DFT results

| formula | symmetry | functional | remark | E$_{mix}$ (ref. SrCaCl$_{4}$ and SrCaBr$_{4}$, both R-3m) [meV atom⁻¹] |
|---|---|---|---|---|
| rhombohedral SrCaBrCl$_{3}$ | R3m | MACE-MPA-0 (machine-learned potential) | doubtful: the cell and its end members may not have kept one structure | 9.279 |